{"formula": "Nb4C2P", "sg": "Cmcm", "case": "(023) facet", "xc": "r2SCAN", "E_surf [J m-2]": 2.1}
{"formula": "Sr2BeO3", "sg": "Cmce", "xc": "r2SCAN, with faces that a learned potential relaxed and DFT didn't", "E_f (5 nm NP, from slabs relaxed by MLIP, not DFT) [eV atom⁻¹]": -2.868}
{"formula": "BaSr4O5", "sg": "R-3m", "xc": "r2SCAN", "shear modulus G [GPa]": 54, "Young modulus [GPa]": 134}
{"formula": "SrZn2As2", "sg": "P-3m1", "xc": "r2SCAN+rVV10", "degree of elongation of the equilibrium particle shape": 1.053, "Wulff shape flatness": 1, "Wulff area fraction of the main facet family [%]": 87, "average surface energy of the equilibrium crystal shape [J m-2]": 0.58, "nanoparticle formation energy (size 5 nm) [eV atom⁻¹]": -0.698, "equilibrium morphology sphericity": 0.84}